First-principles data

Q: What does vdW-DF2 give for C₅H₄O₃ [P2₁/c, monoclinic] (8 GPa)?
A: The average electron effective mass is 2.35 mₑ.

Task: estimate the r²SCAN result for YAgF₄ [P4/mmm, tetragonal] (using the AgSbF₄ cell parameters).
Answer: average electron effective mass 0.57 mₑ